According to r²SCAN+rVV10, a 3-atom Nb cluster on TiN(111) capped by 1 ML F occupying the N sites of the following layer (lowest-energy isomer located, incl. any surface reaction) (remark: it reacts with the surface, and a lower structure may well be missing; an idealized termination) has a shortest Nb-Nb distance within the cluster of 2.52 Å, a shortest distance to a surface F atom of 1.89 Å, a net Bader charge on the cluster of 1.54 e, a net Hirshfeld spin moment on the cluster of 0.0 μB and an adhesion energy against the free cluster frozen in this shape (positive if bound) of 7.44 eV. At the GGA-PBEsol level, Nb_5 cluster on the clean distorted cubic TaN(100) surface (energetically preferred flat adsorption geometry) (remark: a soft, vacancy-free slab, unlike the real crystal) shows a shortest Nb-Nb distance within the cluster of 2.58 Å, a shortest distance to a surface N atom of 2.02 Å, a net Bader charge on the cluster of 1.39 e, a net Hirshfeld spin moment on the cluster of 0.0 μB and an adhesion energy against the free cluster frozen in this shape (positive if bound) of 18.06 eV. According to r²SCAN+rVV10, Nb5 adsorbed on single-layer 1T-PtSe2 (lowest-energy 3D or upright configuration) (remark: the heaped form may be barely stable, or a saddle) has a shortest Nb-Nb distance within the cluster of 2.44 Å, a shortest distance to a surface Se atom of 2.43 Å, a net Bader charge on the cluster of 2.62 e, a net Hirshfeld spin moment on the cluster of 0.0 μB and an adhesion energy against the free cluster frozen in this shape (positive if bound) of 8.10 eV. At the r²SCAN+rVV10 level, Nb_6 cluster on monolayer MoSe2 (lowest-energy 3D or upright configuration) shows a shortest Nb-Nb distance within the cluster of 2.57 Å, a shortest distance to a surface Se atom of 2.54 Å, a net Bader charge on the cluster of 1.89 e, a net Hirshfeld spin moment on the cluster of 1.8 μB and an adhesion energy against the free cluster frozen in this shape (positive if bound) of 6.50 eV.